Simulation summary

r2SCAN+rVV10 gives the reaction C6H13S* + H2O → HexSH + OH* at a full inhibitor layer of hexanethiol (bound by HexSH → C6H13S* + ½ H2; 6.1 per nm²) on clean Cu(111) surface (1.48 nm² cell) (remark: this method missed its lab check on layers' densities and losses; a higher saddle may lie on the way) a ΔETS (vs. separated reactants) of 1.18 eV and a max ΔE‡ from a minimum on the path of 0.85 eV. HSE06-D3(BJ)//r2SCAN+rVV10 gives the reaction O-H* + HfCp2Cl2 → O-Hf(C5H5)2Cl* + HCl (HfCp2Cl2 = dichlorobis(cyclopentadienyl)hafnium) at a full inhibitor layer of aniline (bound by aniline + OH* → C6H6N* + H2O; 4.2 per nm²), less one molecule per cell, on amorphous HfO2 with 6.7×10¹⁴ OH/cm² (1.19 nm² cell) (remark: not checked against measurements; from a constrained structure, not a true saddle; one patch of a glass that a learned potential made) a ΔETS (vs. separated reactants) of 0.79 eV, a barrier height measured from the adsorbed state of 1.82 eV and a ΔETS = ETS(with inhibitor) − ETS(without inhibitor), best site on each surface of 1.59 eV. ωB97M-V//r2SCAN+rVV10 gives the reaction O-H* + Hf(NO3)4 → O-Hf(NO3)3* + HNO3 at a full inhibitor layer of acetic acid (bound by AcOH + OH* → C2H3O2* + H2O; 3.4 per nm²) on amorphous SiO2 with 4.1×10¹⁴ OH/cm² (1.45 nm² cell) (remark: not checked against measurements; one patch of a glass that a learned potential made; the slab has a lower form) a ΔETS (vs. separated reactants) of 0.12 eV, a barrier height measured from the adsorbed state of 1.66 eV, a ΔETS = ETS(with inhibitor) − ETS(without inhibitor), best site on each surface of 0.67 eV, an E(adsorbed products) − E(separated reactants) of 0.05 eV and an overall energy change of reaction from isolated reactants to isolated products of -0.07 eV. RPBE//r2SCAN+rVV10 gives the reaction HfCpCl3 → C5H4Cl3Hf* + H* (by C-H scission; HfCpCl3 = trichloro(cyclopentadienyl)hafnium) on clean Mo(110) surface (1.12 nm² cell) (remark: r2SCAN+rVV10 missed its lab check on barriers; a lower path may exist; other bonds change too) a ΔETS (vs. separated reactants) of -0.11 eV. optB88-vdW//r2SCAN+rVV10 gives the reaction Hf(NMe2)4 → Hf(NMe2)3* + NMe2* (Hf(NMe2)4 = tetrakis(dimethylamido)hafnium) at a full inhibitor layer of butylamine (bound by BuNH2 → C4H10N* + ½ H2; 6.1 per nm²), less one molecule per cell, on clean W(110) surface (1.48 nm² cell) (remark: not checked against measurements; from a constrained structure, not a true saddle) a ΔETS (vs. separated reactants) of 6.01 eV, a barrier height measured from the adsorbed state of 6.83 eV and a ΔETS = ETS(with inhibitor) − ETS(without inhibitor), best site on each surface of 8.97 eV. rev-vdW-DF2//r2SCAN+rVV10 predicts that the reaction [C7H5O2]* + Ru(tmm)(CO)3 → [C7H5O2]Ru(tmm)(CO)2* + CO (Ru(tmm)(CO)3 = tricarbonyl(trimethylenemethane)ruthenium) at a full inhibitor layer of benzoic acid (bound by PhCOOH + NH2* → C7H5O2* + NH3; 4.3 per nm²) on NH2/NH-terminated amorphous Si3N4 (4.3 NH2/nm², 4.3 NH/nm²) (1.16 nm² cell) (remark: not checked against measurements; from a constrained structure, not a true saddle; its edge-sharing tetrahedra may be unusually reactive; one patch of a glass that a learned potential made; the slab has a lower form) has a ΔETS (vs. separated reactants) of 5.15 eV and a barrier height measured from the adsorbed state of 5.60 eV. rev-vdW-DF2 on r2SCAN+rVV10 geometries gives the reaction Si-C + NH3 → Si-NH2 + H-C of one molecule with one Si-C bond in amorphous hydrogenated silicon carbide (a-SiC:H) containing 42 at.% hydrogen (Si40C44H60 model) (mean over 3 typical bonds) (remark: barely checked against measurements; the glass is a bond-switching model; probably about 0.2 eV too low, to judge by coupled cluster on molecules) a TS energy (relative to the isolated molecule and bare glass) of 3.60 eV and an Ea (from the molecule's lowest state next to the bond) of 3.01 eV. optB88-vdW//r2SCAN+rVV10 gives the reaction Ru(tmm)(CO)3 → Ru(tmm)(CO)2* + CO* (Ru(tmm)(CO)3 = tricarbonyl(trimethylenemethane)ruthenium) at a full inhibitor layer of pivalic acid (bound by tBuCOOH → C5H9O2* + ½ H2; 3.9 per nm²) on clean TiN(100) surface (1.78 nm² cell) (remark: not checked against measurements; from a constrained structure, not a true saddle; the reference layer relaxed to a lower form) a ΔETS (vs. separated reactants) of 5.42 eV and a ΔETS = ETS(with inhibitor) − ETS(without inhibitor), best site on each surface of 5.99 eV. ωB97M-V//r2SCAN+rVV10 predicts that the reaction [C5H7O2]* + Hf(NMe2)4 → NMe2* + [C5H7O2]Hf(NMe2)3* (Hf(NMe2)4 = tetrakis(dimethylamido)hafnium) at a full inhibitor layer of acetylacetone (enol) (bound by Hacac + OH* → C5H7O2* + H2O; 3.6 per nm²) on amorphous Al2O3 with 7.2×10¹⁴ OH/cm² (1.11 nm² cell) (remark: not checked against measurements; a higher saddle may lie on the way; from a constrained structure, not a true saddle; one patch of a glass that a learned potential made; the slab has a lower form) has a ΔETS (vs. separated reactants) of 0.43 eV and a barrier height measured from the adsorbed state of 1.28 eV. r2SCAN+rVV10 predicts that the reaction [C4H7O]* + Ru(PhEt)(Et-chd) → [C4H7O]Ru(PhEt)* + Et-chd (Ru(PhEt)(Et-chd) = (1-ethyl-1,4-cyclohexadiene)(ethylbenzene)ruthenium) at a full inhibitor layer of butanal (bound by butanal → C4H7O* + ½ H2; 3.8 per nm²), less one molecule per cell, on clean Ru(0001) surface (1.57 nm² cell) (remark: not checked against measurements; from a constrained structure, not a true saddle) has a ΔETS (vs. separated reactants) of 0.69 eV and a barrier height measured from the adsorbed state of 1.66 eV. PBE0-D3(BJ) on r2SCAN+rVV10 geometries gives the reaction Si-O + H2O → Si-OH + H-O of one molecule with one Si-O bond in Y2Si2O7 in the amorphous state (at one 1.62 Å bond picked for a low transition state, with the attacked Si bonded to 4 O, and the leaving O to 1 Si and 2 Y at angles of 94° and 126° to the bond) (remark: barely checked against measurements; a learned potential made the glass; other bonds change too; probably about 0.2 eV too low, to judge by coupled cluster on molecules; the search is unsure in glasses with a metal; the attacked bond doesn't fully break) a TS energy (relative to the isolated molecule and bare glass) of 0.25 eV. HSE06-D3(BJ)//r2SCAN+rVV10 gives the reaction MoCl5 → MoCl4* + Cl* at a full inhibitor layer of 3-hexyne (bound by hexyne + H* → C6H11*; 2.7 per nm²) on amorphous MoO3 with 4.1 OH per nm² (a model of molybdenum's native oxide) (1.46 nm² cell) (remark: not checked against measurements; an unconfirmed saddle; its electronic state is in doubt; may be too low, as electrons probably enter the slab's coarsely sampled conduction band; one patch of a glass that a learned potential made) a ΔETS (vs. separated reactants) of -0.90 eV and a ΔETS = ETS(with inhibitor) − ETS(without inhibitor), best site on each surface of -0.48 eV. rev-vdW-DF2//r2SCAN+rVV10 gives the reaction O-H* + MoO2Cl2 → O-MoOCl2(OH)* on hydroxylated monoclinic ZrO2(-111), with 4.5 bridging OH per nm² (1.33 nm² cell) (remark: r2SCAN+rVV10 missed its lab check on barriers) a ΔETS (vs. separated reactants) of -1.12 eV.